Formula, Space group, Case, Method, Remark, Result
Ti4Ru5Sn (110), P4/mmm, 4.3 Å thick, HISS, -, density of electronic states g(E) within roughly 0.2 eV on either side of the Fermi level 0.549 states/eV per atom
RhCu5 (010), C2/m, 5.4 Å thick, DFT (PBEsol), -, density of electronic states g(E) within roughly 0.2 eV on either side of the Fermi level 0.661 states/eV per atom
Ti5Rh4Pd, P4/mmm, -, DFT-LDA, -, density of electronic states g(E) within roughly 0.2 eV on either side of the Fermi level 1.245 states/eV per atom
BaAuO2 (11-20), R-3m, 10.4 Å thick, optB86b-vdW, -, density of electronic states g(E) within roughly 0.2 eV on either side of the Fermi level 1.617 states/eV per atom
La2Pd6P (0001), R-3m, 22.6 Å thick, HISS, -, density of electronic states g(E) within roughly 0.2 eV on either side of the Fermi level 0.283 states/eV per atom
Rh8Sn (110), I4/mmm, 11.5 Å thick, optB86b-vdW, -, density of electronic states g(E) within roughly 0.2 eV on either side of the Fermi level 1.577 states/eV per atom
Zr2MoSi6, C222, "(001) surface, 13.4 Å film", r2SCAN meta-GGA, -, density of electronic states g(E) within roughly 0.2 eV on either side of the Fermi level 0.391 states/eV per atom
Hf2InC (11-20), R3m, 8.2 Å thick, r2SCAN+SOC, -, density of electronic states g(E) within roughly 0.2 eV on either side of the Fermi level 0.610 states/eV per atom
La3Sb2S, P-3m1, "(10-10) surface, 15.3 Å film", r2SCAN meta-GGA, -, density of electronic states g(E) within roughly 0.2 eV on either side of the Fermi level 0.389 states/eV per atom
NiSeS, R-3m, "sheet, 2 layers thick", r2SCAN+D3(BJ), -, density of electronic states g(E) within roughly 0.2 eV on either side of the Fermi level 0.461 states/eV per atom
YHf2Rh3 (110), P4/mmm, 9.1 Å thick, HISS, -, density of electronic states g(E) within roughly 0.2 eV on either side of the Fermi level 0.489 states/eV per atom
CoAgAl2, P-3m1, -, DFT (PBEsol), -, density of electronic states g(E) within roughly 0.2 eV on either side of the Fermi level 0.498 states/eV per atom; electron spin polarization in an energy window around E_F -5.05 %; G_H 62.31 GPa; VRH-averaged elastic modulus E 161.5 GPa; second-order elastic constant C11 207.9 GPa; second-order elastic constant C12 90.83 GPa
Ca2Au2Al, -, "(100) film, about 15 Å thick (on the ordered crystal's own axes), with Ag for the outermost Au", HSE06 hybrid DFT, -, density of electronic states g(E) within roughly 0.2 eV on either side of the Fermi level 0.429 states/eV per atom
NpAs, Fm-3m, "(001) surface, 11.4 Å film", PBEsol+SOC, -, density of electronic states g(E) within roughly 0.2 eV on either side of the Fermi level 2.903 states/eV per atom; largest on-site spin moment 3.252 μB; maximum absolute local orbital moment 3.789 μB
LaRhSi2, P21/m, -, OFR2, -, density of electronic states g(E) within roughly 0.2 eV on either side of the Fermi level 0.654 states/eV per atom
Ti2RuNiGe2 (100), Pmn21, 11.4 Å thick, DFT (PBEsol), -, density of electronic states g(E) within roughly 0.2 eV on either side of the Fermi level 0.874 states/eV per atom
ErTiGe, -, "(001) film, about 8 Å thick, with yttrium in place of the outermost erbium", HISS, -, density of electronic states g(E) within roughly 0.2 eV on either side of the Fermi level 0.481 states/eV per atom
LaRhNiSnAs, P4/nmm, "(100) surface, 6.4 Å film", r2SCAN meta-GGA, -, density of electronic states g(E) within roughly 0.2 eV on either side of the Fermi level 0.854 states/eV per atom
BaCoSi2, -, "(100) film, thickness ≈ 10 Å, indices referred to the ordered cell", HISS, -, density of electronic states g(E) within roughly 0.2 eV on either side of the Fermi level 0.368 states/eV per atom
Y2AuSi2 (100), P4/mbm, 6.8 Å thick, v2-sregTM, doubtful, density of electronic states g(E) within roughly 0.2 eV on either side of the Fermi level 0.541 states/eV per atom
Ti3Ru4Al (100), I4/mmm, 8.6 Å thick, r2SCAN meta-GGA, -, density of electronic states g(E) within roughly 0.2 eV on either side of the Fermi level 0.605 states/eV per atom
InGa2N2As, Imm2, "(100) surface, 5.2 Å film", DFT (PBEsol), -, density of electronic states g(E) within roughly 0.2 eV on either side of the Fermi level 0.110 states/eV per atom
YScNi2Zn, Imm2, -, r2SCAN meta-GGA, -, density of electronic states g(E) within roughly 0.2 eV on either side of the Fermi level 0.614 states/eV per atom
Nb3N (100), Pnma, 8.2 Å thick, r2SCAN+SOC, -, density of electronic states g(E) within roughly 0.2 eV on either side of the Fermi level 0.570 states/eV per atom